Calculated properties

formula	space group	case	functional	remark	result
zinc blende Si0.5Ge0.5	-	Pd atom occupying a Si lattice site, an ordered alloy, charge -1, spin 1/2, about C1 symmetry, nucleus: Ge with 4 Si at 2.40 Å, 5.96 Å from the atom with the most spin	HSE06	not the lowest state that a search found; the ground state is unsure; sensitive to the k-mesh; the isotropic part lacks core polarization	⁷³Ge hyperfine principal value A_1 (ordered by increasing magnitude) -13.1 MHz; principal HFCC A(⁷³Ge), intermediate in magnitude -13.4 MHz; ⁷³Ge A-tensor eigenvalue of largest magnitude -17.8 MHz
monoclinic HfO2	-	defect pair of a W atom occupying a Hf lattice site and a C atom occupying an O lattice site, charge -2, spin 1, on the O site with 4 Hf at a mean 2.20 Å, about C1 symmetry, nucleus: W with 1 C at 2.04 Å and 6 O at 2.07 to 2.23 Å, part of the defect and with the most spin	DD-PBE0 on HSE06 geometries	-	spin-up minus spin-down electron count in the atom's Voronoi cell 1.382 electrons
HfZrO4	Pc	Mg on Hf's site next to Y on Zr's site, polar orthorhombic phase, Hf and Zr in alternate (001) planes, charge -1, atom: Y with 8 O at 2.21 to 3.04 Å, part of the defect	HSE06 ΔSCF on r2SCAN geometries	such values missed their lab check, which had only other elements	Y 3d XPS chemical shift vs. Y on the Hf site (q = -1) 0.43 eV
zinc at the coincidence-lattice interface between the (110) face of Mo and the (0001) face of Ru	-	substituting on the most open Mo site, one solute atom per 1.05 nm², matched at 15:16 surface cells, rotated by 24.7°, Ru strained by 3% and 0.9%	r2SCAN	not checked against measurements; an idealized interface, with no sites tried inside the Ru	segregation energy relative to a substitutional site in bulk Mo (negative = favorable segregation) -0.39 eV
cubic diamond (C)	-	substitutional Hf, charge -1, spin 1/2, about D2d symmetry, nucleus: C with 4 C at 1.51 to 1.54 Å, 5.07 Å from the atom with the most spin, mean of 8 alike	HSE06	-	principal ¹³C hyperfine coupling constant of smallest magnitude 4.86 MHz; principal ¹³C hyperfine coupling constant of intermediate magnitude 4.96 MHz; largest-magnitude principal component of the carbon-13 HFC tensor 5.05 MHz; core-polarization contribution to the ¹³C isotropic hyperfine coupling constant 0.22 MHz
gas-phase dissociation SiCpMe3 → SiCpMe2 + CH3	-	-	CCSD(T)//ωB97X-D3(BJ)	not checked against measurements	BDE(0 K) 3.92 eV
one Kr atom on free-standing monolayer 1H-MoS2 with a hole of one ring (three Mo and three S columns)	-	in its physisorption well	rev-vdW-DF2 on r2SCAN+rVV10 geometries	-	total spin magnetic moment 0.00 μ_B
GaAs	-	Ti at an interstitial site, charge +2, spin 1, about C3v symmetry, nucleus: As with 4 Ga at 2.48 to 2.52 Å and 1 Ti at 2.87 Å, 2.87 Å from the atom with the most spin, mean of 3 alike	r2SCAN on HSE06 geometries	-	C_Q(⁷⁵As) -25.8 MHz; spin-up minus spin-down electron count in the atom's Voronoi cell 0.062 electrons
GaF3(01-12) with an extra GaF3 formula unit	-	reaction Ga(PMe3)* + 3 F* → GaF3(PMe3)(g) at the added Ga atom (originally bonded to 6 F), 2.01 nm² cell	HSE06-D3(BJ)//r2SCAN+rVV10	not checked against measurements; a state may be metastable	E_des of the etch product 2.84 eV
clean NiSi(010) slab (Miller indices referred to the Pnma cell with b shortest)	-	N atom (bonded to 2 C and Hf, and to Si of the surface; one of 2 alike) of intact adsorbed Hf(NEtMe)4, coverage 0.44 per nm²	r2SCAN on r2SCAN+rVV10 geometries	the thin slab distorts; the surface is metastable, as it has a lower form	atoms-in-molecules (AIM) charge on N in the ground state -1.48 e; N Bader charge (core-hole state, incl. hole charge) -1.32 e; adsorbate's uptake of Bader electrons in response to core ionisation (overstates the charge transfer) 0.49; initial-state N 1s CLS range over like atoms (max − min) 0.14 eV
regular Si–Si bond with a single additional H atom, near the SiO2/Si-strained Si0.75Ge0.25(001) interface	-	1.6 Å into the Si0.75Ge0.25 from interface 1	TASK	one site in one model; its depth differs with its charge; the same calculation in HSE06 missed its lab check	energy of the +1/-1 transition level relative to the valence-band edge of Si0.75Ge0.25 0.44 eV
a-Si:H with C_H = 10 at.% (simulation cell: H12Si108)	-	reaction Si-H + H2S → Si-SH + H2 of one molecule with one Si-H bond, lowest found in a search over such bonds	r2SCAN+rVV10	barely checked against measurements; a learned potential made the glass; some cells of the glass have a lower form; probably about 0.2 eV too low, to judge by coupled cluster on molecules; a higher saddle may lie on the way; the gap nearly closes, so one determinant may be unreliable	saddle-point energy (isolated molecule + pristine glass taken as zero) 0.81 eV